* KV2O4 (P21/m): r2SCAN+U (remark: the magnetic order is undecided) magnetic moment 0.43 μB/atom